Computed values

Within HSE06 (partly with r²SCAN force constants) + T-matrix, P on Hf's site in monoclinic HfO2 (P21/c) (charge -1, P relaxed off the site) (remark: not checked against measurements; the defect's scattering is probably a little low; a charged defect's resonance can depend on the cell's size; the host's anharmonic force constants fit less well than usual) is found to have a lowest frequency of resonant phonon scattering, identified from phase shifts, sharp or broad of 4.5 THz.